| formula | symmetry | case | theory | remark | result | expt. |
|---|---|---|---|---|---|---|
| L12 FePd3 | #221 | (110) biaxial strain, ε = +0.8% | DFT (PBE) | - | average DOS within approximately ±0.2 eV of the Fermi level 0.849 states/eV per atom; average band velocity magnitude at E_F 3.075 10⁵ m/s; spin polarization near the Fermi level -46.79 %; maximum spin magnetic moment on a single atom 3.312 μ_B; E_strain 2.093 meV per atom; mean in-plane stress (negative in compression) 2.322 GPa | unstrained FePd3 (Cu3Au (L1_2) type, ordered, Pm-3m): ordered moment 3 μB (for Fe, extrapolated to 0 K, neutron diffraction and magnetization) |
| WSeTe | #186 | - | MACE-MPA-0 (machine-learned potential) | doubtful: it includes the strain energy of another functional's geometry | ΔE_f -0.3 eV atom⁻¹ | - |
| Sc2Se3 (scandium selenide) | #62 | (100) biaxial strain, ε = +2% | r2SCAN meta-GGA | - | hole effective mass (harmonic mean over directions) 0.477 mₑ; E_strain 6.427 meV per atom; mean in-plane stress (negative in compression) 2.424 GPa | - |
| TaSi3C2Ge2 | #156 | - | r2SCAN meta-GGA | - | softest optical mode frequency at q = 0 (negative if unstable) 51.16 1/cm | - |
| Cd2InGa3O8 | R-3m | -1.2% biaxial strain in the (0001) plane | HSE06@PBE | - | theoretical lowest direct bandgap 2.973 eV | - |
| Fe-Pt-Ni compound FePt2Ni | #123 | +2.4% [001] uniaxial strain | DFT (PBE) | - | a 2.700 Å; cell length c 7.580 Å; density 15.16 g/cm³; average nearest-neighbor distance ⟨d_NN⟩ 2.690 Å; smallest first-neighbour distance of nickel 2.690 Å; longest Ni–X distance (X = first-shell neighbor) 2.700 Å | unstrained FePt2Ni (ferronickelplatinum, P4/mmm): a = 3.871, c = 3.635 Å, density 15.39 g/cm³ (calculated from X-ray cell) |
| ferroelectric LiNbO3 | #161 | +1.6% [0001] uniaxial strain | DFT (PBEsol) | - | a 5.111 Å; cell length c 14.04 Å; density 4.639 g/cm³; average nearest-neighbor distance ⟨d_NN⟩ 1.916 Å; smallest first-neighbour distance of niobium 1.882 Å; longest Nb–X distance (X = first-shell neighbor) 2.125 Å | unstrained LiNbO3 (point group 3m, R3c): density 4.7 g/cm³ (single crystal); unstrained LiNbO3 (trigonal, R3c): a = 5.148 Å (single crystal) |
| Co4NiSi10 (cobalt nickel silicide) | #87 | (001) in-plane biaxial strain of -2.25%, no out-of-plane cell relaxation | PET-OMat-S (machine-learned potential) | - | E_strain 17.77 meV per atom; mean in-plane stress (negative in compression) -10.37 GPa | - |